Computed values

| formula | symmetry | case | method | result |
|---|---|---|---|---|
| PtNi3Ge2Si2 | Pm | -4.5% uniaxial strain along [001] | PET-OMat-S (machine-learned potential) | E_strain 8.410 meV atom⁻¹; σ (uniaxial, tension positive) -4.427 GPa |
| Mg2Ga2O5 | P21/m | - | PBE | mass per unit volume 4.014 g/cm³; mean nearest-neighbor separation 1.888 Å; a 7.227 Å; cell parameter along the b axis 3.192 Å; c-axis length 9.840 Å; interaxial angle β in the conventional cell 102.3 degrees |